When a Ga atom (bonded to 5 O; 3.73 Å from the defect) at an O vacancy (charge 0; the missing O was bonded to 1 Ga and 3 Zn; nearest metals Zn at 1.7 Å, Ga at 1.8 Å, Zn at 2.2 Å, Zn at 3.3 Å and Zn at 3.5 Å) in low-density amorphous structure of InGaZnO₄ at 5.53 grams per cubic centimetre is calculated with HSE06 on r2SCAN geometries (remark: such values missed their lab check; a learned potential made the glass), the nuclear quadrupole coupling constant C_Q of ⁷¹Ga is -11.1 MHz. We ran HSE06 on r2SCAN geometries on a Ga atom (with a share of the trapped electrons; neighbours O at 1.87, 1.90 and 1.97 Å; nearest metal In at 2.75 Å; 1.62 Å from the defect) at an O vacancy (charge 0; the missing O was bonded to 2 In and 1 Ga; nearest metals Ga at 1.6 Å, In at 1.9 Å, In at 2.4 Å, Ga at 3.0 Å and Ga at 3.4 Å) in amorphous In-Ga-O with In:Ga = 1:2 (remark: such values missed their lab check; a learned potential made the glass) and found that its nuclear quadrupole coupling constant C_Q of ⁷¹Ga is 23.3 MHz and its electric field gradient asymmetry parameter is 0.63. When a Ga atom (bonded to 4 O; 3.46 Å from the defect) at interstitial H (charge +1; as a hydroxyl; nearest metals Zn at 2.4 Å, Zn at 2.4 Å, In at 2.7 Å, In at 3.4 Å and Ga at 3.5 Å) in non-crystalline In–Ga–Zn oxide with [In]:[Ga]:[Zn] = 2:2:1 is calculated with HSE06 on r2SCAN geometries (remark: such values missed their lab check; a learned potential made the glass), the nuclear quadrupole coupling constant C_Q of ⁷¹Ga is -22.5 MHz. We ran r2SCAN on a Ga atom (bonded to 5 O at 1.83 to 2.14 Å) in amorphous In-Ga-Zn oxide (In:Ga:Zn = 1:3:2) (defect-free, quenched sample 7) (remark: such values missed their lab check; a learned potential made the glass) and found that its nuclear quadrupole coupling constant C_Q of ⁷¹Ga is 21.5 MHz and its electric field gradient asymmetry parameter is 0.17. We ran r2SCAN on a Ga atom (neighbours O at 1.83, 1.86 and 1.87 Å; H at 1.55 Å; nearest metal Ga at 3.04 Å; 1.55 Å from the defect) at an O vacancy holding one H (charge -1; as H on metal; the missing O was bonded to 3 Ga; nearest metals Ga at 1.3 Å, Ga at 1.6 Å, Ga at 2.6 Å, Ga at 3.5 Å and Ga at 3.5 Å) in Ga₂O₃ with an amorphous structure (remark: such values missed their lab check; a learned potential made the glass; metals trap two of the electrons, and in HSE06 such forms are almost never as stable as charge +1) and found that its nuclear quadrupole coupling constant C_Q of ⁷¹Ga is 15.1 MHz and its electric field gradient asymmetry parameter is 0.88.